First-principles data

With CCSD(T)//ωB97X-D3(BJ), we obtain for the gas-phase DEA reaction NiCl₂ + e⁻ → NiCl + Cl⁻ (remark: not checked against measurements) a thermodynamic threshold (T = 0 K) of 0.40 eV.
With ωB97M-V/C-PCM//B3LYP-D4 with no outer waters and a literature proton hydration energy, we obtain for the aqueous equilibrium [Zr(OH)4(H2O)2] + H2NSO3⁻ + H⁺ ⇌ [Zr(H2NSO3)(OH)3(H2O)3] (ligand, in any protonation state: sulfamate) (remark: not checked against measurements, and ωB97M-V/SMD's mean absolute error on binding constants is 8.1 log units) a logarithmic equilibrium constant log K at 25 °C of 2.0.